Relaxed structures from a DFT study of the reaction O-WF5* + BH3 → O-WHF4* + BH2F (ligand swap with a co-reactant; following O-H* + WF6 → O-WF5* + HF; the grafted W is bonded to one O of the surface) on α-cristobalite SiO2(101) with 4.9 single silanols per nm²

They can include metastable forms and reference structures, such as a clean host or a free molecule. Learned potentials proposed many of the starting structures, and made any amorphous part.

A slab (1 B, 5 F, 18 H, 64 O, 32 Si and 1 W atoms), relaxed in r2SCAN+rVV10 with the first 40 atoms held:
121
Lattice="12.8567 0 0 -2.0524 12.6918 0 0 0 25" pbc="T T F"
H 7.08 2.814 6
H 3.353 5.987 6
H -0.375 9.16 6
H 8.755 12.333 6
H 1.73 0.184 6.474
H 10.859 3.357 6.474
H 7.132 6.53 6.474
H 3.405 9.703 6.474
O 5.86 1.102 7.332
O 2.133 4.275 7.332
O 11.262 7.448 7.332
O 7.535 10.621 7.332
Si 6.589 2.542 7.355
Si 2.862 5.715 7.355
Si -0.866 8.888 7.355
Si 8.264 12.061 7.355
Si 2.254 0.294 7.843
O 9.266 0.518 7.774
Si 11.383 3.467 7.843
O 5.539 3.691 7.774
Si 7.656 6.64 7.843
O 1.812 6.864 7.774
Si 3.929 9.813 7.843
O 10.942 10.037 7.774
O 0 2.816 7.898
O 9.129 5.989 7.898
O 5.402 9.162 7.898
O 1.675 12.335 7.898
Si 5.232 0.017 8.345
O 2.383 1.84 8.29
Si 1.505 3.19 8.345
O 11.512 5.013 8.29
Si 10.634 6.363 8.345
O 7.785 8.186 8.29
Si 6.907 9.536 8.345
O 4.058 11.358 8.29
O 7.806 2.577 8.414
O 4.078 5.75 8.414
O 0.351 8.923 8.414
O 9.48 12.096 8.414
Si 9.113 1.719 8.85
Si 10.774 11.234 8.841
O 10.408 2.681 8.863
Si 5.378 4.891 8.858
O 6.679 5.848 8.863
Si 1.65 8.065 8.856
O 2.952 9.023 8.863
O -0.778 12.191 8.867
O 5.262 0.648 9.83
O 1.494 3.835 9.828
O 10.659 7.04 9.802
O 6.906 10.179 9.829
O 9.003 1.117 10.349
O 10.522 10.615 10.307
O 5.201 4.314 10.358
O 1.464 7.5 10.357
O 9.215 5.403 11.231
Si 4.587 0.426 11.274
O 0.102 2.214 11.339
Si 0.878 3.643 11.304
Si 10 6.817 11.251
O 5.502 8.537 11.315
Si 6.287 9.947 11.298
O 1.731 11.718 11.265
O 3.595 1.654 11.597
O 8.975 8.018 11.585
O -0.139 4.831 11.684
O 5.275 11.166 11.657
Si 11.084 10.806 11.807
Si 9.476 1.405 11.874
Si 5.706 4.53 11.887
Si 1.959 7.713 11.888
O -0.308 10.156 11.932
O 7.185 3.929 12.109
O 3.425 7.083 12.102
O -1.601 12.389 12.11
O 10.927 0.774 12.229
O 9.585 2.979 12.155
O 5.805 6.095 12.255
O 11.179 6.872 12.348
O 2.092 9.283 12.262
Si 1.19 10.617 12.328
O 5.762 0.445 12.396
Si 12.499 1.057 12.357
O 2.076 3.652 12.387
Si 8.728 4.334 12.353
Si 4.961 7.463 12.414
O 7.468 10.01 12.397
Si 5.08 12.359 12.714
O 8.382 0.667 12.813
Si 3.379 2.774 12.752
Si -0.391 5.998 12.796
Si 8.769 9.119 12.758
O 10.062 10.097 12.834
O 4.678 3.727 12.854
O 0.907 6.964 12.855
O 8.955 4.97 13.827
O 1.256 11.329 13.781
O 0.104 1.511 13.898
O 5.098 8.083 13.901
H 1.066 1.524 14.092
O 2.966 2.04 14.15
H 9.854 4.916 14.186
O -0.813 5.409 14.233
O 8.421 8.408 14.173
O 4.897 11.72 14.225
H 5.98 8.167 14.281
H 11.141 2.747 14.4
H 8.848 7.574 14.392
H 1.549 10.808 14.536
H 3.569 1.403 14.553
H -0.465 4.569 14.589
B 12.11 2.366 15.006
H 0.031 3.245 15.329
F 5.129 0.243 15.632
F 3.083 10.339 15.646
H 11.877 1.61 15.906
W 4.38 11.639 15.983
F 5.576 10.303 16.378
F 7.64 0.248 16.455
F 3.789 11.663 17.735

A slab (1 B, 5 F, 18 H, 64 O, 32 Si and 1 W atoms), relaxed in r2SCAN+rVV10 with the first 40 atoms held:
121
Lattice="12.8567 0 0 -2.0524 12.6918 0 0 0 25" pbc="T T F"
H 7.08 2.814 6
H 3.353 5.987 6
H -0.375 9.16 6
H 8.755 12.333 6
H 1.73 0.184 6.474
H 10.859 3.357 6.474
H 7.132 6.53 6.474
H 3.405 9.703 6.474
O 5.86 1.102 7.332
O 2.133 4.275 7.332
O 11.262 7.448 7.332
O 7.535 10.621 7.332
Si 6.589 2.542 7.355
Si 2.862 5.715 7.355
Si -0.866 8.888 7.355
Si 8.264 12.061 7.355
Si 2.254 0.294 7.843
O 9.266 0.518 7.774
Si 11.383 3.467 7.843
O 5.539 3.691 7.774
Si 7.656 6.64 7.843
O 1.812 6.864 7.774
Si 3.929 9.813 7.843
O 10.942 10.037 7.774
O 0 2.816 7.898
O 9.129 5.989 7.898
O 5.402 9.162 7.898
O 1.675 12.335 7.898
Si 5.232 0.017 8.345
O 2.383 1.84 8.29
Si 1.505 3.19 8.345
O 11.512 5.013 8.29
Si 10.634 6.363 8.345
O 7.785 8.186 8.29
Si 6.907 9.536 8.345
O 4.058 11.358 8.29
O 7.806 2.577 8.414
O 4.078 5.75 8.414
O 0.351 8.923 8.414
O 9.48 12.096 8.414
Si 9.109 1.718 8.839
Si 10.775 11.237 8.849
O 10.404 2.682 8.865
Si 5.382 4.89 8.857
O 6.679 5.851 8.862
Si 1.65 8.065 8.858
O 2.953 9.021 8.864
O -0.774 12.189 8.864
O 5.245 0.65 9.832
O 1.553 3.838 9.82
O 10.618 7.019 9.823
O 6.901 10.2 9.812
O 8.948 1.091 10.318
O 10.535 10.662 10.335
O 5.259 4.283 10.353
O 1.458 7.503 10.362
O 0.108 2.184 11.238
Si 4.589 0.436 11.289
Si 0.889 3.601 11.265
O 9.165 5.445 11.326
Si 9.988 6.845 11.293
O 5.515 8.574 11.322
Si 6.291 9.988 11.286
O 1.761 11.711 11.301
O 3.593 1.656 11.632
O -0.135 4.811 11.575
O 5.261 11.195 11.634
O 9.001 8.053 11.678
Si 9.48 1.362 11.819
Si 11.091 10.869 11.841
Si 5.709 4.545 11.892
Si 1.962 7.697 11.894
O -0.309 10.192 11.958
O 10.931 0.74 12.106
O 9.603 2.952 12.068
O 3.44 7.097 12.093
O 7.18 3.932 12.222
O 5.82 6.12 12.18
O -1.58 12.437 12.187
Si 8.738 4.275 12.34
O 2.058 9.257 12.303
O 5.779 0.484 12.397
Si 12.485 1.108 12.357
O 2.038 3.627 12.403
O 11.19 6.818 12.372
Si 4.978 7.48 12.401
O 7.491 10.098 12.35
Si 1.194 10.621 12.361
Si -0.367 5.931 12.723
Si 5.084 12.376 12.708
O 8.399 0.673 12.808
Si 3.371 2.787 12.778
O 4.647 3.78 12.837
Si 8.761 9.204 12.81
O 0.928 6.886 12.85
O 10.07 10.156 12.866
O -0.159 1.751 13.834
O 1.288 11.324 13.816
O 9.198 4.72 13.884
O 5.122 8.062 13.899
H 10.162 4.749 14.067
O -0.806 5.181 14.112
H 0.728 1.674 14.211
O 3.031 2.116 14.213
O 8.341 8.613 14.241
O 4.905 11.723 14.211
H 6.007 8.139 14.28
H -0.275 4.438 14.419
H 7.379 5.954 14.403
H 3.65 1.494 14.612
H 8.654 7.757 14.589
H 1.565 10.797 14.571
B 8.346 5.559 15.004
H 9.129 6.429 15.341
F 5.206 0.284 15.67
F 3.117 10.378 15.706
H 8.109 4.79 15.891
W 4.443 11.658 15.987
F 7.751 0.243 16.405
F 5.623 10.303 16.355
F 3.916 11.718 17.758

A slab (1 B, 5 F, 18 H, 64 O, 32 Si and 1 W atoms), relaxed in r2SCAN+rVV10 with the first 40 atoms held:
121
Lattice="12.8567 0 0 -2.0524 12.6918 0 0 0 25" pbc="T T F"
H 7.08 2.814 6
H 3.353 5.987 6
H -0.375 9.16 6
H 8.755 12.333 6
H 1.73 0.184 6.474
H 10.859 3.357 6.474
H 7.132 6.53 6.474
H 3.405 9.703 6.474
O 5.86 1.102 7.332
O 2.133 4.275 7.332
O 11.262 7.448 7.332
O 7.535 10.621 7.332
Si 6.589 2.542 7.355
Si 2.862 5.715 7.355
Si -0.866 8.888 7.355
Si 8.264 12.061 7.355
Si 2.254 0.294 7.843
O 9.266 0.518 7.774
Si 11.383 3.467 7.843
O 5.539 3.691 7.774
Si 7.656 6.64 7.843
O 1.812 6.864 7.774
Si 3.929 9.813 7.843
O 10.942 10.037 7.774
O 0 2.816 7.898
O 9.129 5.989 7.898
O 5.402 9.162 7.898
O 1.675 12.335 7.898
Si 5.232 0.017 8.345
O 2.383 1.84 8.29
Si 1.505 3.19 8.345
O 11.512 5.013 8.29
Si 10.634 6.363 8.345
O 7.785 8.186 8.29
Si 6.907 9.536 8.345
O 4.058 11.358 8.29
O 7.806 2.577 8.414
O 4.078 5.75 8.414
O 0.351 8.923 8.414
O 9.48 12.096 8.414
Si 10.774 11.234 8.841
Si 9.113 1.719 8.85
O 10.408 2.681 8.863
Si 5.378 4.892 8.858
O 6.679 5.848 8.863
Si 1.65 8.065 8.856
O 2.952 9.022 8.863
O -0.778 12.191 8.867
O 5.262 0.649 9.829
O 1.494 3.835 9.829
O 10.658 7.04 9.802
O 6.906 10.179 9.828
O 9.002 1.116 10.349
O 10.52 10.614 10.307
O 5.202 4.314 10.358
O 1.463 7.502 10.357
O 9.218 5.401 11.232
Si 4.588 0.426 11.274
O 0.103 2.213 11.339
Si 0.879 3.642 11.305
Si 10.001 6.816 11.252
O 5.508 8.536 11.317
Si 6.289 9.947 11.299
O 1.736 11.716 11.264
O 3.595 1.652 11.598
O 8.976 8.016 11.587
O -0.137 4.83 11.684
O 5.275 11.163 11.659
Si 11.086 10.805 11.805
Si 9.477 1.403 11.874
Si 5.708 4.529 11.888
Si 1.96 7.712 11.888
O -0.306 10.155 11.926
O 7.187 3.929 12.11
O 3.427 7.083 12.097
O -1.599 12.387 12.108
O 10.929 0.771 12.228
O 9.586 2.976 12.155
O 5.806 6.093 12.257
O 11.182 6.873 12.347
O 2.093 9.282 12.267
Si 1.191 10.617 12.326
O 5.765 0.447 12.393
Si 12.501 1.055 12.355
O 2.077 3.65 12.388
Si 8.731 4.332 12.353
Si 4.961 7.462 12.414
O 7.472 10.012 12.396
Si 5.081 12.358 12.714
O 8.385 0.664 12.814
Si 3.381 2.773 12.753
Si -0.389 5.997 12.796
Si 8.772 9.119 12.758
O 10.066 10.095 12.834
O 4.68 3.725 12.853
O 0.909 6.962 12.856
O 8.959 4.968 13.828
O 1.252 11.333 13.777
O 0.106 1.506 13.898
O 5.093 8.08 13.902
H 1.068 1.515 14.092
O 2.971 2.041 14.152
H 9.86 4.917 14.183
O -0.814 5.41 14.233
O 8.423 8.412 14.175
O 4.892 11.721 14.226
H 5.973 8.171 14.284
H 11.147 2.749 14.399
H 8.848 7.578 14.396
H 1.526 10.814 14.54
H 3.58 1.413 14.56
H -0.463 4.571 14.589
B 12.118 2.368 15.003
H 0.042 3.247 15.32
F 5.132 0.29 15.602
F 3.064 10.385 15.677
H 11.887 1.616 15.907
W 4.37 11.681 15.985
F 7.645 0.286 16.43
F 5.55 10.341 16.412
F 3.778 11.757 17.735

A slab (1 B, 5 F, 18 H, 64 O, 32 Si and 1 W atoms), relaxed in r2SCAN+rVV10 with the first 40 atoms held:
121
Lattice="12.8567 0 0 -2.0524 12.6918 0 0 0 25" pbc="T T F"
H 7.08 2.814 6
H 3.353 5.987 6
H -0.375 9.16 6
H 8.755 12.333 6
H 1.73 0.184 6.474
H 10.859 3.357 6.474
H 7.132 6.53 6.474
H 3.405 9.703 6.474
O 5.86 1.102 7.332
O 2.133 4.275 7.332
O 11.262 7.448 7.332
O 7.535 10.621 7.332
Si 6.589 2.542 7.355
Si 2.862 5.715 7.355
Si -0.866 8.888 7.355
Si 8.264 12.061 7.355
Si 2.254 0.294 7.843
O 9.266 0.518 7.774
Si 11.383 3.467 7.843
O 5.539 3.691 7.774
Si 7.656 6.64 7.843
O 1.812 6.864 7.774
Si 3.929 9.813 7.843
O 10.942 10.037 7.774
O 0 2.816 7.898
O 9.129 5.989 7.898
O 5.402 9.162 7.898
O 1.675 12.335 7.898
Si 5.232 0.017 8.345
O 2.383 1.84 8.29
Si 1.505 3.19 8.345
O 11.512 5.013 8.29
Si 10.634 6.363 8.345
O 7.785 8.186 8.29
Si 6.907 9.536 8.345
O 4.058 11.358 8.29
O 7.806 2.577 8.414
O 4.078 5.75 8.414
O 0.351 8.923 8.414
O 9.48 12.096 8.414
Si 9.104 1.72 8.842
Si 5.38 4.893 8.85
O 10.41 2.67 8.866
O 6.68 5.85 8.864
Si 1.65 8.065 8.854
O 2.952 9.022 8.864
Si 10.776 11.237 8.853
O -0.773 12.189 8.865
O 5.25 0.649 9.833
O 1.534 3.807 9.838
O 10.683 7.007 9.822
O 6.917 10.18 9.828
O 8.873 1.133 10.326
O 5.219 4.302 10.346
O 10.55 10.661 10.343
O 1.471 7.487 10.352
O 9.305 5.286 11.221
Si 4.641 0.367 11.295
O 0.214 2.087 11.315
Si 0.923 3.534 11.305
Si 10.058 6.717 11.277
O 5.559 8.469 11.266
Si 6.328 9.886 11.297
O 1.819 11.643 11.275
O 9.015 7.89 11.647
O 3.631 1.555 11.714
O -0.107 4.714 11.68
O 5.29 11.062 11.715
Si 9.489 1.314 11.809
O 10.94 0.635 11.89
Si 5.776 4.504 11.855
Si 1.995 7.651 11.877
O -0.274 10.153 11.944
Si 11.108 10.805 11.857
O 7.242 3.87 12.058
O 3.475 7.034 12.051
O 9.636 2.865 12.213
O 5.876 6.059 12.25
Si 8.789 4.233 12.344
O 2.099 9.208 12.304
Si 1.233 10.569 12.343
O -1.605 12.35 12.3
O 5.846 0.41 12.38
Si 12.436 1.022 12.373
O 2.13 3.592 12.394
O 11.228 6.732 12.392
Si 5.007 7.416 12.378
O 7.52 9.925 12.381
Si 5.133 12.29 12.733
O 8.469 0.551 12.814
Si 3.454 2.771 12.753
O 4.751 3.709 12.829
Si -0.317 5.876 12.795
O 0.975 6.847 12.837
Si 8.812 9.036 12.776
O 10.11 9.996 12.84
O 12.357 1.655 13.847
O 8.981 4.884 13.821
O 1.347 11.308 13.78
O 5.129 8.055 13.859
H 9.854 4.78 14.222
O -0.665 5.245 14.246
H 6.01 8.129 14.246
O 8.437 8.367 14.207
O 3.211 2.12 14.268
O 4.907 11.72 14.271
H 8.849 7.531 14.442
H 0.26 1.674 14.457
H 3.85 1.466 14.603
H -0.044 4.619 14.639
H 1.494 10.788 14.575
H 1.561 3.494 15.007
B 2.136 2.528 15.449
F 5.153 0.478 15.456
H 1.441 1.539 15.565
F 3.077 10.592 15.884
W 4.383 11.908 16.017
F 7.661 0.564 16.277
H 2.802 2.749 16.419
F 5.559 10.647 16.633
F 3.782 12.246 17.732

A slab (5 F, 15 H, 64 O, 32 Si and 1 W atoms), relaxed in r2SCAN+rVV10 with the first 40 atoms held:
117
Lattice="12.8567 0 0 -2.0524 12.6918 0 0 0 25" pbc="T T F"
H 7.08 2.814 6
H 3.353 5.987 6
H -0.375 9.16 6
H 8.755 12.333 6
H 1.73 0.184 6.474
H 10.859 3.357 6.474
H 7.132 6.53 6.474
H 3.405 9.703 6.474
O 5.86 1.102 7.332
O 2.133 4.275 7.332
O 11.262 7.448 7.332
O 7.535 10.621 7.332
Si 6.589 2.542 7.355
Si 2.862 5.715 7.355
Si -0.866 8.888 7.355
Si 8.264 12.061 7.355
Si 2.254 0.294 7.843
O 9.266 0.518 7.774
Si 11.383 3.467 7.843
O 5.539 3.691 7.774
Si 7.656 6.64 7.843
O 1.812 6.864 7.774
Si 3.929 9.813 7.843
O 10.942 10.037 7.774
O 0 2.816 7.898
O 9.129 5.989 7.898
O 5.402 9.162 7.898
O 1.675 12.335 7.898
Si 5.232 0.017 8.345
O 2.383 1.84 8.29
Si 1.505 3.19 8.345
O 11.512 5.013 8.29
Si 10.634 6.363 8.345
O 7.785 8.186 8.29
Si 6.907 9.536 8.345
O 4.058 11.358 8.29
O 7.806 2.577 8.414
O 4.078 5.75 8.414
O 0.351 8.923 8.414
O 9.48 12.096 8.414
Si 9.109 1.722 8.847
Si 10.775 11.236 8.85
O 10.409 2.678 8.864
Si 5.378 4.892 8.854
O 6.679 5.848 8.863
Si 1.649 8.065 8.855
O 2.952 9.021 8.864
O -0.774 12.188 8.866
O 5.25 0.634 9.838
O 1.538 3.828 9.826
O 10.668 7.016 9.817
O 6.913 10.168 9.831
O 8.944 1.15 10.349
O 10.528 10.658 10.335
O 5.199 4.31 10.35
O 1.452 7.494 10.353
O 0.142 2.127 11.244
O 9.211 5.344 11.206
Si 4.587 0.394 11.288
Si 0.89 3.563 11.275
Si 10 6.757 11.256
O 5.491 8.511 11.291
Si 6.285 9.916 11.293
O 1.748 11.675 11.279
O 3.591 1.609 11.639
O -0.151 4.748 11.618
O 8.98 7.955 11.603
O 5.273 11.133 11.652
Si 9.461 1.385 11.866
Si 5.693 4.519 11.881
Si 1.941 7.672 11.888
Si 11.065 10.824 11.852
O -0.325 10.166 11.968
O 10.915 0.749 12.121
O 7.169 3.905 12.109
O 3.415 7.056 12.091
O 9.572 2.947 12.24
O 5.805 6.082 12.256
O 2.048 9.232 12.303
O -1.633 12.382 12.25
O 5.77 0.413 12.404
Si 12.473 1.084 12.377
O 2.052 3.6 12.4
Si 8.709 4.309 12.353
O 11.163 6.757 12.38
Si 4.949 7.446 12.399
O 7.46 9.953 12.399
Si 1.183 10.594 12.352
Si -0.382 5.887 12.75
Si 5.085 12.322 12.713
O 8.39 0.624 12.817
Si 3.373 2.747 12.777
O 4.657 3.728 12.839
O 0.898 6.871 12.833
Si 8.764 9.067 12.765
O 10.045 10.052 12.841
O -0.158 1.749 13.844
O 8.924 5.002 13.812
O 1.292 11.311 13.802
O 5.077 8.08 13.882
H 0.738 1.689 14.202
O 3.024 2.072 14.212
H 9.821 4.95 14.17
O -0.753 5.191 14.174
O 8.425 8.346 14.178
O 4.91 11.662 14.218
H 8.731 7.441 14.308
H 5.956 8.18 14.266
H -0.325 4.358 14.395
H 3.588 1.372 14.556
H 1.565 10.774 14.551
F 3.136 10.185 15.594
F 5.213 0.077 15.799
W 4.458 11.441 15.979
F 5.659 10.068 16.217
F 5.703 12.687 16.512
F 3.949 11.315 17.754

A slab (5 F, 15 H, 64 O, 32 Si and 1 W atoms), relaxed in r2SCAN+rVV10 with the first 40 atoms held:
117
Lattice="12.8567 0 0 -2.0524 12.6918 0 0 0 25" pbc="T T F"
H 7.08 2.814 6
H 3.353 5.987 6
H -0.375 9.16 6
H 8.755 12.333 6
H 1.73 0.184 6.474
H 10.859 3.357 6.474
H 7.132 6.53 6.474
H 3.405 9.703 6.474
O 5.86 1.102 7.332
O 2.133 4.275 7.332
O 11.262 7.448 7.332
O 7.535 10.621 7.332
Si 6.589 2.542 7.355
Si 2.862 5.715 7.355
Si -0.866 8.888 7.355
Si 8.264 12.061 7.355
Si 2.254 0.294 7.843
O 9.266 0.518 7.774
Si 11.383 3.467 7.843
O 5.539 3.691 7.774
Si 7.656 6.64 7.843
O 1.812 6.864 7.774
Si 3.929 9.813 7.843
O 10.942 10.037 7.774
O 0 2.816 7.898
O 9.129 5.989 7.898
O 5.402 9.162 7.898
O 1.675 12.335 7.898
Si 5.232 0.017 8.345
O 2.383 1.84 8.29
Si 1.505 3.19 8.345
O 11.512 5.013 8.29
Si 10.634 6.363 8.345
O 7.785 8.186 8.29
Si 6.907 9.536 8.345
O 4.058 11.358 8.29
O 7.806 2.577 8.414
O 4.078 5.75 8.414
O 0.351 8.923 8.414
O 9.48 12.096 8.414
Si 9.109 1.722 8.847
Si 10.775 11.236 8.85
O 10.409 2.678 8.864
Si 5.378 4.892 8.854
O 6.679 5.849 8.862
Si 1.649 8.064 8.855
O 2.952 9.021 8.865
O -0.774 12.188 8.866
O 5.248 0.636 9.838
O 1.539 3.828 9.826
O 10.67 7.018 9.815
O 6.913 10.168 9.833
O 8.943 1.148 10.348
O 10.528 10.658 10.335
O 5.203 4.31 10.351
O 1.451 7.491 10.352
O 0.148 2.124 11.246
O 9.218 5.341 11.202
Si 4.589 0.394 11.288
Si 0.894 3.561 11.277
Si 10.004 6.756 11.254
O 5.492 8.51 11.293
Si 6.288 9.914 11.295
O 1.754 11.673 11.28
O 3.591 1.607 11.645
O -0.149 4.745 11.621
O 8.98 7.952 11.603
O 5.277 11.13 11.659
Si 9.464 1.383 11.864
Si 5.698 4.519 11.881
Si 1.942 7.668 11.887
Si 11.069 10.821 11.851
O -0.322 10.163 11.963
O 10.919 0.746 12.115
O 7.175 3.908 12.111
O 3.416 7.051 12.086
O 9.577 2.946 12.236
O 5.808 6.082 12.259
O 2.051 9.228 12.301
Si 1.186 10.591 12.35
O -1.63 12.378 12.251
O 5.776 0.416 12.4
Si 12.476 1.08 12.376
O 2.056 3.6 12.401
Si 8.716 4.308 12.351
O 11.166 6.757 12.377
Si 4.949 7.444 12.398
O 7.463 9.948 12.401
Si -0.38 5.886 12.75
Si 5.088 12.324 12.714
O 8.395 0.624 12.818
Si 3.378 2.748 12.781
O 4.663 3.727 12.838
O 0.901 6.868 12.834
Si 8.769 9.063 12.766
O 10.05 10.048 12.84
O -0.16 1.744 13.844
O 8.938 5.003 13.808
O 1.294 11.306 13.8
O 5.068 8.077 13.883
H 0.733 1.679 14.209
O 3.032 2.081 14.22
H 9.841 4.962 14.153
O -0.758 5.192 14.174
O 8.436 8.341 14.18
O 4.908 11.674 14.224
H 8.729 7.431 14.3
H 5.945 8.183 14.269
H -0.328 4.362 14.4
H 3.618 1.408 14.583
H 1.56 10.77 14.553
F 3.122 10.261 15.659
F 5.215 0.163 15.753
W 4.451 11.525 15.99
F 5.639 10.152 16.284
F 7.761 0.087 16.474
F 3.938 11.486 17.769

A slab (4 F, 16 H, 64 O, 32 Si and 1 W atoms), relaxed in r2SCAN+rVV10 with the first 40 atoms held:
117
Lattice="12.8567 0 0 -2.0524 12.6918 0 0 0 25" pbc="T T F"
H 7.08 2.814 6
H 3.353 5.987 6
H -0.375 9.16 6
H 8.755 12.333 6
H 1.73 0.184 6.474
H 10.859 3.357 6.474
H 7.132 6.53 6.474
H 3.405 9.703 6.474
O 5.86 1.102 7.332
O 2.133 4.275 7.332
O 11.262 7.448 7.332
O 7.535 10.621 7.332
Si 6.589 2.542 7.355
Si 2.862 5.715 7.355
Si -0.866 8.888 7.355
Si 8.264 12.061 7.355
Si 2.254 0.294 7.843
O 9.266 0.518 7.774
Si 11.383 3.467 7.843
O 5.539 3.691 7.774
Si 7.656 6.64 7.843
O 1.812 6.864 7.774
Si 3.929 9.813 7.843
O 10.942 10.037 7.774
O 0 2.816 7.898
O 9.129 5.989 7.898
O 5.402 9.162 7.898
O 1.675 12.335 7.898
Si 5.232 0.017 8.345
O 2.383 1.84 8.29
Si 1.505 3.19 8.345
O 11.512 5.013 8.29
Si 10.634 6.363 8.345
O 7.785 8.186 8.29
Si 6.907 9.536 8.345
O 4.058 11.358 8.29
O 7.806 2.577 8.414
O 4.078 5.75 8.414
O 0.351 8.923 8.414
O 9.48 12.096 8.414
Si 9.109 1.721 8.847
Si 10.775 11.236 8.848
O 10.408 2.678 8.864
Si 5.378 4.892 8.854
O 6.679 5.849 8.863
Si 1.649 8.065 8.854
O 2.953 9.021 8.864
O -0.774 12.188 8.866
O 5.246 0.643 9.833
O 1.538 3.825 9.828
O 10.667 7.014 9.819
O 6.914 10.173 9.83
O 8.943 1.142 10.347
O 10.527 10.649 10.33
O 5.201 4.311 10.351
O 1.46 7.496 10.354
O 9.225 5.34 11.22
Si 4.594 0.4 11.287
O 0.149 2.13 11.257
Si 0.901 3.563 11.284
Si 10.009 6.755 11.264
O 5.512 8.506 11.295
Si 6.296 9.917 11.294
O 1.769 11.673 11.278
O 3.594 1.608 11.65
O -0.136 4.752 11.632
O 8.989 7.952 11.618
O 5.275 11.124 11.661
Si 11.082 10.816 11.839
Si 9.475 1.372 11.86
Si 5.705 4.514 11.879
Si 1.957 7.677 11.887
O -0.309 10.154 11.942
O 10.929 0.732 12.104
O 7.18 3.896 12.098
O 3.431 7.059 12.09
O 9.585 2.934 12.232
O -1.612 12.374 12.23
O 5.82 6.077 12.258
O 2.067 9.235 12.304
Si 1.193 10.594 12.345
O 5.792 0.432 12.385
Si 12.485 1.069 12.374
O 2.063 3.597 12.408
Si 8.72 4.293 12.355
O 11.175 6.758 12.384
Si 4.966 7.441 12.399
O 7.477 9.963 12.392
Si 5.094 12.327 12.707
O 8.412 0.609 12.821
Si 3.387 2.747 12.79
O 4.672 3.726 12.84
Si -0.365 5.897 12.757
O 0.916 6.879 12.835
Si 8.777 9.077 12.766
O 10.068 10.049 12.839
O 8.928 4.964 13.823
O 1.282 11.325 13.783
O -0.158 1.705 13.854
O 5.099 8.076 13.885
H 0.733 1.638 14.221
O 3.051 2.085 14.231
H 9.821 4.902 14.189
O -0.734 5.222 14.191
O 8.419 8.379 14.188
O 4.88 11.661 14.211
H 5.986 8.17 14.252
H 8.8 7.517 14.38
H -0.23 4.454 14.476
H 3.665 1.45 14.62
H 1.452 10.823 14.586
F 5.101 0.221 15.596
W 4.333 11.582 15.946
F 2.79 10.481 15.97
H 7.261 0.325 16.231
F 5.72 10.436 16.297
F 4.14 11.732 17.783

A slab (4 F, 16 H, 64 O, 32 Si and 1 W atoms), relaxed in r2SCAN+rVV10 with the first 40 atoms held:
117
Lattice="12.8567 0 0 -2.0524 12.6918 0 0 0 25" pbc="T T F"
H 7.08 2.814 6
H 3.353 5.987 6
H -0.375 9.16 6
H 8.755 12.333 6
H 1.73 0.184 6.474
H 10.859 3.357 6.474
H 7.132 6.53 6.474
H 3.405 9.703 6.474
O 5.86 1.102 7.332
O 2.133 4.275 7.332
O 11.262 7.448 7.332
O 7.535 10.621 7.332
Si 6.589 2.542 7.355
Si 2.862 5.715 7.355
Si -0.866 8.888 7.355
Si 8.264 12.061 7.355
Si 2.254 0.294 7.843
O 9.266 0.518 7.774
Si 11.383 3.467 7.843
O 5.539 3.691 7.774
Si 7.656 6.64 7.843
O 1.812 6.864 7.774
Si 3.929 9.813 7.843
O 10.942 10.037 7.774
O 0 2.816 7.898
O 9.129 5.989 7.898
O 5.402 9.162 7.898
O 1.675 12.335 7.898
Si 5.232 0.017 8.345
O 2.383 1.84 8.29
Si 1.505 3.19 8.345
O 11.512 5.013 8.29
Si 10.634 6.363 8.345
O 7.785 8.186 8.29
Si 6.907 9.536 8.345
O 4.058 11.358 8.29
O 7.806 2.577 8.414
O 4.078 5.75 8.414
O 0.351 8.923 8.414
O 9.48 12.096 8.414
Si 9.102 1.72 8.847
O 10.41 2.669 8.867
Si 5.379 4.894 8.855
O 6.681 5.849 8.862
Si 1.652 8.065 8.858
O 2.952 9.023 8.862
Si 10.773 11.238 8.853
O -0.775 12.188 8.866
O 5.264 0.641 9.834
O 1.526 3.795 9.843
O 10.688 7.005 9.818
O 6.933 10.177 9.823
O 8.866 1.154 10.34
O 10.515 10.684 10.347
O 5.202 4.341 10.362
O 1.493 7.496 10.364
O 9.245 5.307 11.203
Si 10.007 6.736 11.248
O 5.459 8.518 11.232
O 1.685 11.72 11.233
Si 4.58 0.408 11.273
O 0.091 2.16 11.324
Si 0.897 3.569 11.31
Si 6.275 9.915 11.264
O 3.611 1.647 11.611
O -0.111 4.79 11.633
O 8.967 7.93 11.555
O 5.261 11.126 11.605
Si 9.39 1.346 11.857
Si 5.682 4.556 11.896
Si 1.935 7.733 11.909
Si 11.018 10.834 11.877
O 10.848 0.686 12.015
O -0.362 10.21 12.001
O 7.16 3.949 12.129
O 3.409 7.147 12.211
O 9.526 2.901 12.266
O 5.79 6.123 12.283
O 2.024 9.305 12.264
Si 1.15 10.657 12.339
O -1.717 12.384 12.332
O 5.74 0.365 12.41
Si 12.371 1.083 12.383
O 2.062 3.589 12.429
Si 8.714 4.294 12.36
O 11.151 6.762 12.389
Si 4.964 7.501 12.4
O 7.434 9.908 12.386
Si 8.737 9.017 12.736
Si 5.045 12.259 12.726
O 8.346 0.576 12.831
Si 3.399 2.743 12.793
O 4.64 3.781 12.848
Si -0.371 5.924 12.761
O 0.88 6.943 12.845
O 10.008 10.015 12.841
O 12.507 1.794 13.841
O 8.956 5.005 13.809
O 5.279 8.211 13.849
O 1.27 11.378 13.791
H 6.2 8.109 14.144
O 8.392 8.226 14.113
H 3.252 1.052 14.243
O 3.227 2.015 14.222
H 9.857 4.951 14.157
O -0.73 5.225 14.187
H 8.726 7.324 14.204
O 4.856 11.503 14.171
H -0.244 4.43 14.429
H 1.795 10.888 14.441
H 12.568 1.234 14.617
F 3.167 9.811 14.953
F 6.663 10.101 15.343
W 4.855 10.38 15.636
H 5.541 11.714 16.395
F 5.036 8.823 16.609
F 3.696 10.951 16.977

A molecule (1 B, 1 F and 2 H atoms), relaxed in r2SCAN+rVV10:
4
pbc="F F F"
F 0.25 -0.965 -0.779
B -0.01 0.039 0.031
H -0.12 -0.201 1.197
H -0.12 1.128 -0.449
